DFT results

Q: What does LDA on PBEsol geometries give for Si lattice sites left vacant at random in niobium disilicide (space group No. 180) (concentration 18% on the silicon sublattice, 12.2 per 100 sites overall) (remark: many defects may have changed form on relaxing; not fully relaxed)?
A: The electronic density of states at the Fermi energy, N(EF) is 0.48 states/(eV atom).